DFT results

BiSbN₂F₂ in No. 15, neutral Va_{Sb} defect, 24-site supercell, all Δμ = 0 relative to the elemental phases; DFT-LDA (remark: doubtful: it includes the strain energy of another functional's geometry); energy of formation: 8.30 eV
Hg2ZnTeS2 in Cm, neutral Hg-on-Te antisite, 30-atom cell, from the pure elements; GGA-PBE (remark: doubtful); energy of formation: 1.88 eV
Ga₂In₂Se₃Te in No. 1, neutral Se_{Te} defect, +1% biaxial strain in the (100) plane of the ordered structure, 32-atom supercell, referenced to the pure elements; PET-OMat-S+D3(BJ) (machine-learned potential); energy of formation: -0.43 eV
Ga₃K₂ in No. 139, neutral Va_{K} defect (16-fold site), in the potassium-rich limit, using a cell of 30 atoms; DFT-LDA; energy of formation: 0.78 eV
Cd₃S₂Se in No. 156, neutral Va_{Se} defect (site 1 of 2), 36-site supercell, all Δμ = 0 relative to the elemental phases; PET-OMAD-S (machine-learned potential); energy of formation: 2.57 eV
MoW₃Se₄Te₄ in No. 6, neutral Va_{Te} defect (site 1 of 4), 24-site supercell, all Δμ = 0 relative to the elemental phases; r2SCAN+rVV10; energy of formation: 2.88 eV
BiSbTe3 in R3m, neutral Te vacancy (next to 3 Sb), 35-atom cell, from the pure elements; PBE+D3(BJ) (remark: doubtful); energy of formation: 1.60 eV
sphalerite (ZnS), neutral Va_{Zn} defect, in the sulfur-rich limit, using a cell of 32 atoms; GGA-PBEsol (remark: doubtful: it includes the strain energy of another functional's geometry); energy of formation: 2.23 eV
Sc2BiO4Cl in P4/mmm, neutral Li interstitial, 32-atom cell, from the pure elements; GGA-PBEsol; energy of formation: 0.03 eV
ordered GaSb₀.₂₅As₀.₇₅ in No. 215, neutral Ga_{Sb} defect, 32-site supercell, all Δμ = 0 relative to the elemental phases; MACE-MPA-0 (machine-learned potential); energy of formation: 0.63 eV
PtCoSi₄ in No. 166, neutral Co_{Pt} defect, 24-site supercell, all Δμ = 0 relative to the elemental phases; MACE-MPA-0 (machine-learned potential); energy of formation: 0.21 eV
NiLuP in No. 216, neutral Va_{Lu} defect, 24-site supercell, all Δμ = 0 relative to the elemental phases; AM05 (remark: doubtful: it includes the strain energy of another functional's geometry); energy of formation: 1.55 eV
ZrTaC2 in R-3m, neutral Zr-on-Ta antisite, 28-atom cell, from the pure elements; optB86b-vdW (remark: doubtful: it includes the strain energy of another functional's geometry); energy of formation: -0.46 eV
ordered Si₀.₁₂₅Ge₀.₈₇₅ in No. 35, neutral Si_{Ge} defect (site 2 of 4), biaxially strained by -1% in the (110) plane, supercell of 32 atoms, silicon-rich; DFT-LDA (remark: doubtful: it includes the strain energy of another functional's geometry); energy of formation: 0.06 eV
InGaAlN3 in Cm, neutral N vacancy (next to 1 Al, 2 Ga and 1 In), 36-atom cell, from the pure elements; GGA-PBE; energy of formation: 2.76 eV
WHfC in No. 156, neutral Va_{C} defect, 27-site supercell, all Δμ = 0 relative to the elemental phases; PET-OMat-S (machine-learned potential); energy of formation: 2.54 eV